We ran r²SCAN on fcc Cu(110) with an ordered (1×1) H monolayer (primitive surface mesh) (remark: not checked against measurements; the layer's order was imposed; the layer has no moiré or disorder to scatter from) and found that its interband reflection fraction for electrons is 0.00.
When Mo/Si-terminated A15 Mo3Si(100) with a flat, clean surface (primitive surface mesh) is calculated with r²SCAN (remark: not checked against measurements), the interband reflection fraction for electrons is 0.37.
We ran r²SCAN on Si-terminated fluorite NiSi2(100) with a flat, clean surface (primitive surface mesh) (remark: not checked against measurements) and found that its interband reflection fraction for electrons is 0.06.
We ran r²SCAN on hcp Ru(10-11) with a flat, clean surface (cut with its top layer 1.71 Å above the next, primitive surface cell) (remark: not checked against measurements) and found that its interband reflection fraction for electrons is 0.50.
When C40 VSi2(0001) with a flat, clean surface (primitive surface mesh) is calculated with r²SCAN (remark: not checked against measurements; a lower electronic state was found but not used), the interband reflection fraction for electrons is 0.07.
When bcc Mo(411) with a flat, clean surface (primitive surface cell) is calculated with r²SCAN (remark: not checked against measurements), the interband reflection fraction for electrons is 0.41.
We ran r²SCAN on fcc Rh(322) with a flat, clean surface (primitive surface cell) (remark: not checked against measurements) and found that its interband reflection fraction for electrons is 0.40.
We ran r²SCAN on Al-terminated D022 Al3Ti(101) with a flat, clean surface ((Ti) subsurface layer 0.87 Å below the top layer as cut, p(1×1) cell) (remark: not checked against measurements) and found that its interband reflection fraction for electrons is 0.16.
When D022 Al3Hf(112) with a flat, clean surface (primitive surface mesh) is calculated with r²SCAN (remark: not checked against measurements), the interband reflection fraction for electrons is 0.21.
We ran r²SCAN on flat, clean (110) facet of CsCl-structured NiAl (primitive surface mesh) (remark: not checked against measurements) and found that its interband reflection fraction for electrons is 0.04.
When Al-terminated L12 Al3Sc(211) with a flat, clean surface (primitive surface mesh) is calculated with r²SCAN (remark: not checked against measurements), the interband reflection fraction for electrons is 0.34.
When Ni-terminated δ-Ni2Si(001) with a flat, clean surface ((Si) subsurface layer 0.38 Å below the top layer as cut, p(1×1) cell) is calculated with r²SCAN (remark: not checked against measurements), the interband reflection fraction for electrons is 0.23.
We ran r²SCAN on bcc W(110) with an ordered adlayer of one H atom per primitive surface cell (primitive surface mesh) (remark: not checked against measurements; the layer's order was imposed; the layer has no moiré or disorder to scatter from) and found that its interband reflection fraction for electrons is 0.02.
We ran r²SCAN on flat, clean (110) facet of CsCl-structured IrAl (primitive surface mesh) (remark: not checked against measurements) and found that its interband reflection fraction for electrons is 0.01.
We ran r²SCAN on Rh-terminated RhAl(111) surface, CsCl structure type, atomically flat and clean (primitive surface mesh) (remark: not checked against measurements) and found that its interband reflection fraction for electrons is 0.05.
When flat, uncovered (201̄) face of CuAl in the C2/m structure, ending in a layer of Al atoms (cut with its top layer 0.51 Å above the next (Al) layer, termination variant 1, primitive surface cell, cell with β = 125°) is calculated with r²SCAN (remark: not checked against measurements), the interband reflection fraction for electrons is 0.34.
We ran r²SCAN on Ti-terminated L10 TiAl(001) with a flat, clean surface (primitive surface mesh) (remark: not checked against measurements; a lower electronic state was found but not used) and found that its interband reflection fraction for electrons is 0.01.
We ran r²SCAN on C40 NbSi2(0001) with a flat, clean surface (primitive surface mesh) (remark: not checked against measurements) and found that its interband reflection fraction for electrons is 0.10.
We ran r²SCAN on Ru-terminated RuAl(210) surface, CsCl structure type, atomically flat and clean (primitive surface mesh) (remark: not checked against measurements) and found that its interband reflection fraction for electrons is 0.37.
We ran r²SCAN on Al-terminated fluorite AuAl2(111) with a flat, clean surface (cut with its top layer 0.87 Å above the next (Au) layer, primitive surface cell) (remark: not checked against measurements) and found that its interband reflection fraction for electrons is 0.53.
When Hf-terminated Hf₂Si(101) surface, CuAl₂ structure type, atomically flat and clean ((Si) subsurface layer 0.38 Å below the top layer as cut, p(1×1) cell) is calculated with r²SCAN (remark: not checked against measurements), the interband reflection fraction for electrons is 0.25.
We ran r²SCAN on Si-terminated NiSi(100) surface, MnP structure type, atomically flat and clean ((Ni) subsurface layer 0.87 Å below the top layer as cut, p(1×1) cell) (remark: not checked against measurements) and found that its interband reflection fraction for electrons is 0.23.
When Hf-terminated CrB-type HfAl(010) with a flat, clean surface (cut with its top layer 1.00 Å above the next (Al) layer, primitive surface cell) is calculated with r²SCAN (remark: not checked against measurements), the interband reflection fraction for electrons is 0.10.
We ran r²SCAN on Al/Zr-terminated D023 Al3Zr(001) with a flat, clean surface ((Al) subsurface layer 2.16 Å below the top layer as cut, p(1×1) cell) (remark: not checked against measurements) and found that its interband reflection fraction for electrons is 0.00.
When Al₅W(0001) (P6322 phase) with a clean, flat Al-terminated surface (primitive surface mesh) is calculated with r²SCAN (remark: not checked against measurements), the interband reflection fraction for electrons is 0.02.
We ran r²SCAN on Al-terminated Os2Al3-type Ru2Al3(101) with a flat, clean surface (cut with its top layer 0.60 Å above the next (Ru) layer, primitive surface cell) (remark: not checked against measurements) and found that its interband reflection fraction for electrons is 0.34.
When Pd/Si-terminated Fe2P-type Pd2Si(0001) with a flat, clean surface (cut with its top layer 1.75 Å above the next (Pd/Si) layer, termination variant 1, primitive surface cell) is calculated with r²SCAN (remark: not checked against measurements), the interband reflection fraction for electrons is 0.14.
We ran r²SCAN on clean, flat face-centered cubic Ir(332) surface (primitive surface mesh) (remark: not checked against measurements) and found that its interband reflection fraction for electrons is 0.41.
When Al/Ni-terminated Cmmm Ni5Al3(001) with a flat, clean surface (cut with its top layer 1.86 Å above the next (Al/Ni) layer, termination variant 1, primitive surface cell, with the a axis shorter than b) is calculated with r²SCAN (remark: not checked against measurements), the interband reflection fraction for electrons is 0.15.
When L12 Zr3Al(111) with a flat, clean surface (primitive surface mesh) is calculated with r²SCAN (remark: not checked against measurements; a lower electronic state was found but not used), the interband reflection fraction for electrons is 0.00.